{"formula": "La2Y2Mg2AlGa", "sg": "Pma2", "case": "2 + 2 superlattice", "xc": "WC", "remark": "doubtful: it includes the strain energy of another functional's geometry", "heat of formation [eV/atom]": -0.3}
{"formula": "ordered Pd2AgAl0.5Ga0.5", "sg": "Pmmm", "case": "m/n superlattice, m = 1, n = 1", "xc": "r2SCAN+D3(BJ)-ATM", "heat of formation [eV/atom]": -0.5}
{"formula": "Ni3Cu3Rh2", "sg": "Pmmm", "case": "m/n superlattice, m = 1, n = 1", "xc": "MS0", "remark": "doubtful: it includes the strain energy of another functional's geometry", "heat of formation [eV/atom]": 0.1}
{"formula": "Ca2Pd4SnGeSi2", "sg": "P4mm", "case": "1 + 1 superlattice", "xc": "GGA-PBEsol", "heat of formation [eV/atom]": -0.8}
{"formula": "CaRhO", "sg": "P42/mmc", "xc": "r²SCAN", "heat of formation [eV/atom]": -1.4}
{"formula": "HfTiGe", "sg": "P4/mbm", "case": "1 + 1 superlattice", "xc": "GGA-PBEsol", "heat of formation [eV/atom]": -0.6}
{"formula": "BeCaSbH", "sg": "P3m1", "xc": "PET-MAD-S 1.6 (machine-learned potential)", "heat of formation [eV/atom]": -0.7}
{"formula": "Hf2MgC", "sg": "R-3m", "xc": "OFR2", "heat of formation [eV/atom]": -0.6}
{"formula": "ordered ZnPbP0.5Sb0.5Bi", "sg": "P1", "xc": "GGA-PBEsol", "heat of formation [eV/atom]": 0.1}
{"formula": "Mo3Nb2Ti", "sg": "Cmmm", "xc": "OFR2", "remark": "doubtful: it includes the strain energy of another functional's geometry", "heat of formation [eV/atom]": -0.1}
{"formula": "molybdenum monoarsenide (MoAs)", "sg": "P-6m2", "xc": "OFR2", "remark": "doubtful: it includes the strain energy of another functional's geometry", "heat of formation [eV/atom]": -0.3}
{"formula": "ordered Mg0.25Cd0.25Zn0.5Se", "sg": "Pmm2", "xc": "PET-OMAD-S (machine-learned potential)", "heat of formation [eV/atom]": -0.8}
{"formula": "Sn2Pb3Sr3O2", "sg": "R-3m", "case": "m/n superlattice, m = 1, n = 1", "xc": "LDA", "remark": "doubtful: it includes the strain energy of another functional's geometry", "heat of formation [eV/atom]": -1.1}
{"formula": "Nb2B3", "sg": "Cmcm", "xc": "LAK", "remark": "doubtful: it includes the strain energy of another functional's geometry", "heat of formation [eV/atom]": -0.8}
{"formula": "CoFeRu4Sc6", "sg": "P4/mmm", "case": "m/n superlattice, m = 1, n = 1", "xc": "AM05", "remark": "doubtful: it includes the strain energy of another functional's geometry", "heat of formation [eV/atom]": -0.4}
{"formula": "magnesium sesquicarbide (Mg2C3)", "sg": "C2/m", "xc": "LDA", "heat of formation [eV/atom]": 0.3, "lab value": "Mg2C3 (Pnnm): formation enthalpy 79.5 kJ/mol (298 K)"}